DFT results

r2SCAN meta-GGA run on Sr2ZnPAs in Cmc21, (110) surface, 16.3 Å film finished: ionization energy = 2.8 eV